[r²SCAN] Na₃(CO₃)Cl (space group R3̄c): volume = 14.2 Å³ per atom
[r²SCAN] Mg₂Au₂Al₃ (space group C2/m): N(EF) = 0.29 per eV per atom